{"compound": "K2Zn2Si8O19", "space_group": "C2", "method": "r2SCAN meta-GGA", "static permittivity": 5.7}
{"compound": "CaAgF4", "space_group": "I4/mcm", "method": "r²SCAN and HSE06", "static permittivity": 6.9}
{"compound": "orthorhombic lanthanum tin sulfide (La2SnS5)", "space_group": "Pbam", "method": "r2SCAN meta-GGA", "static permittivity": 24.5}
{"compound": "rhombohedral cesium samarium sulfide (CsSmS2)", "space_group": "R-3m", "method": "r²SCAN and r²SCAN+rVV10", "static permittivity": 12.2}
{"compound": "tetragonal europium chromium oxide (EuCrO4)", "space_group": "I4_1/amd", "method": "PBEsol+U", "static permittivity": 8.4}
{"compound": "chalcopyrite Ga0.5Al0.5N", "method": "r2SCAN meta-GGA", "static permittivity": 8.9}
{"compound": "monoclinic bismuth manganese indium sulfide (BiMnIn2S6)", "space_group": "P2_1/m", "method": "r²SCAN+rVV10 and PBEsol+U", "static permittivity": 24.4}
{"compound": "CsGdMo2O8", "space_group": "P2/c", "method": "r²SCAN and HSE06", "static permittivity": 10.1}
{"compound": "orthorhombic Ca3Te2Se", "space_group": "Immm", "method": "r²SCAN and r²SCAN+rVV10", "static permittivity": 11.7}
{"compound": "Rb2LiGaF6", "space_group": "R-3m", "method": "r2SCAN meta-GGA", "static permittivity": 7.1}
{"compound": "monoclinic calcium rhenium oxide (Ca3ReO6)", "space_group": "P2_1/c", "method": "PBEsol+U", "static permittivity": 24.4}
{"compound": "monoclinic barium calcium tin selenide (Ba2CaSnSe4)", "space_group": "P2/m", "method": "r²SCAN and r²SCAN+rVV10", "static permittivity": 35.2}